{"compound": "C4H3KN2O4", "space_group": "C2/c, No. 15", "system": "(010) surface, outermost layer O, subsurface C", "method": "r²SCAN+rVV10", "calculated surface electronic gap [eV]": 2.92}
{"compound": "delta-titanium nitride", "system": "(100) surface, outermost layer TiN, subsurface TiN", "method": "r²SCAN", "azimuthally averaged tensile surface stress [N/m]": 4.4}